First-principles data

## Nb5 O15 Sr4 in C2/m
r²SCAN results
distance between the nearest niobium and oxygen atoms: 1.97 Å
distance between the nearest strontium and oxygen atoms: 2.77 Å

## Fe1 Ir1 Rh1 in P3m1
r²SCAN results
number of electrons in occupied 3d states per Fe atom: 6.5
centroid of the occupied Fe 3d PDOS (E_F = 0): -3.24 eV
number of electrons in occupied 4d states per Rh atom: 8.2
centroid of the occupied Rh 4d PDOS (E_F = 0): -2.94 eV
number of electrons in occupied 5d states per Ir atom: 7.9
centroid of the occupied Ir 5d PDOS (E_F = 0): -3.54 eV

## K2LaBiO4 in P2/m
r2SCAN shifted to the HSE06 gap + SOC results
computed offset of the absorption onset above the band gap: 0.49 eV
E_onset (direct absorption, α = 10/μm): 3.84 eV
direct-transition absorption coefficient α(589 nm): 0.00 per μm
theoretical maximum power conversion efficiency of a 0.5 μm thick solar cell from direct absorption: 3.8 %

## TiCo5Ga4 in P4/mmm
r²SCAN results
number of electrons in occupied 3d states per Ti atom: 2.9
centroid of the occupied Ti 3d PDOS (E_F = 0): -2.79 eV
number of electrons in occupied 3d states per Co atom: 7.9
centroid of the occupied Co 3d PDOS (E_F = 0): -2.12 eV
number of electrons in occupied 4s states per Ga atom: 1.1
centroid of the occupied Ga 4s PDOS (E_F = 0): -7.75 eV

## Ba2 Bi1 Mg1 O6 in Fm-3m
r²SCAN results
reflectivity (450 nm): 11 %
reflectivity (550 nm): 10 %
reflectivity (633 nm): 6 %
reflectivity (650 nm): 6 %

## Ac1 Na1 Pb2 S4 in I4/mmm
r2SCAN+rVV10 shifted to the HSE06 gap results
long-wavelength refractive index: 2.99
high-frequency relative permittivity: 8.92
optical constant n at 589 nm: 3.59
optical anisotropy Δn in the long-wavelength limit: 0.031
optical anisotropy Δn (589 nm): 0.003
E_onset (direct absorption, α = 1/μm): 1.50 eV

## La4RuPt2 in Pbam
r²SCAN results
imaginary part of the dielectric constant due to interband transitions at 0.5 eV: 65
imaginary part of the dielectric constant due to interband transitions at 0.75 eV: 46
imaginary part of the dielectric constant due to interband transitions at 1 eV: 30
imaginary part of the dielectric constant due to interband transitions at 1.25 eV: 24
imaginary part of the dielectric constant due to interband transitions at 1.5 eV: 19
imaginary part of the dielectric constant due to interband transitions at 2 eV: 16

## hexagonal BaVSe3 in P6_3/mmc
r²SCAN results
remark: elastically unstable
mass per unit volume: 5.55 g cm⁻³

## F4 Pb1 Pd1 in I4/mcm
r²SCAN results
energy spacing of the two uppermost valence bands: 0.00 eV

## Cu1 Sb3 Zr5 in P6_3/mcm
r²SCAN results
DOS at the Fermi level: 0.48 per eV per atom

## Al4 La1 Ru1 in Pmma
r²SCAN results
principal component of the electric field gradient at the lanthanum site: 7.35 ×10²¹ V/m²
(V_xx − V_yy)/V_zz at the La site: 0.56
magnitude of C_Q(La): 36.6 MHz
maximum lanthanum nuclear quadrupole resonance (NQR) frequency: 7.58 MHz
principal component of the electric field gradient at the ruthenium site: -2.90 ×10²¹ V/m²
(V_xx − V_yy)/V_zz at the Ru site: 0.55

## Br4 Pt1 Rb2 in I4/mmm
r2SCAN+rVV10 shifted to the HSE06 gap results
E_onset (direct absorption, α = 1/μm): 4.44 eV
computed offset of the absorption onset above the band gap: 1.40 eV
E_onset (direct absorption, α = 10/μm): 4.77 eV
direct-transition absorption coefficient α(589 nm): 0.00 per μm
theoretical maximum power conversion efficiency of a 0.5 μm thick solar cell from direct absorption: 0.5 %

## C2 Sb1 Sc4 Se1 in P-6m2
r²SCAN results
imaginary part of the dielectric constant due to interband transitions at 0.5 eV: 7.5
imaginary part of the dielectric constant due to interband transitions at 0.75 eV: 33
imaginary part of the dielectric constant due to interband transitions at 1 eV: 11
imaginary part of the dielectric constant due to interband transitions at 1.25 eV: 9.3
imaginary part of the dielectric constant due to interband transitions at 1.5 eV: 11
imaginary part of the dielectric constant due to interband transitions at 2 eV: 12

## C15 HfCr2
r²SCAN results
imaginary part of the dielectric constant due to interband transitions at 0.5 eV: 49
imaginary part of the dielectric constant due to interband transitions at 0.75 eV: 53
imaginary part of the dielectric constant due to interband transitions at 1 eV: 50
imaginary part of the dielectric constant due to interband transitions at 1.25 eV: 43
imaginary part of the dielectric constant due to interband transitions at 1.5 eV: 40
imaginary part of the dielectric constant due to interband transitions at 2 eV: 31

## Zr2NiSiP in P63/mmc
r²SCAN results
11 component of the elastic stiffness tensor in Voigt notation: 269 GPa
12 component of the elastic stiffness tensor in Voigt notation: 109 GPa
13 component of the elastic stiffness tensor in Voigt notation: 119 GPa
33 component of the elastic stiffness tensor in Voigt notation: 179 GPa
44 component of the elastic stiffness tensor in Voigt notation: 104 GPa

## Lu1 O4 Os1 in P-1
r²SCAN results
magnitude of the spin contribution to the osmium magnetic moment in the presence of SOC: 1.06 μB

## Cu6 Zn1 in R-3
r²SCAN results
Cu–Cu nearest-neighbor distance: 2.46 Å
Zn–Zn nearest-neighbor distance: 2.49 Å

## lanthanum tungsten nitride in Amm2
r²SCAN results
average partial charge on lanthanum by Bader partitioning: 2.01 e
average partial charge on tungsten by Bader partitioning: 2.58 e
average partial charge on nitrogen by Bader partitioning: -1.53 e

## Rh1 Sb2 Sr1 in Cmcm
r2SCAN+rVV10 results
Bader volume averaged over Sr sites: 20.0 Å^3
Bader volume averaged over Rh sites: 22.3 Å^3
Bader volume averaged over Sb sites: 30.1 Å^3

## Sb1 Se2 Sr4 in Cmcm
r2SCAN+rVV10 results
average partial charge on strontium by Bader partitioning: 1.38 e
average partial charge on antimony by Bader partitioning: -2.07 e
average partial charge on selenium by Bader partitioning: -1.56 e

## IrBr2Cl in C2/m
r2SCAN+rVV10 results
magnitude of C_Q(Cl): 41.6 MHz
maximum chlorine nuclear quadrupole resonance (NQR) frequency: 21.4 MHz

## Cr2 Mn3 O8 in C2/m
r2SCAN+U shifted to the HSE06 gap results
long-wavelength refractive index: 2.33
high-frequency relative permittivity: 5.44
optical constant n at 589 nm: 2.47
optical anisotropy Δn in the long-wavelength limit: 0.285
optical anisotropy Δn (589 nm): 0.354
V-number: 11

## Al2 Ca3 Zn9 in Immm
r²SCAN results
Bader volume averaged over Ca sites: 13.8 Å^3
Bader volume averaged over Zn sites: 20.3 Å^3
Bader volume averaged over Al sites: 15.7 Å^3

## B1 Ni1 Pd1 in Fdd2
r²SCAN results
magnitude of C_Q(Pd): 57.3 MHz
maximum palladium nuclear quadrupole resonance (NQR) frequency: 16.0 MHz
principal component of the electric field gradient at the boron site: 0.21 ×10²¹ V/m²
(V_xx − V_yy)/V_zz at the B site: 0.35
magnitude of C_Q(B): 0.203 MHz
maximum boron nuclear quadrupole resonance (NQR) frequency: 0.104 MHz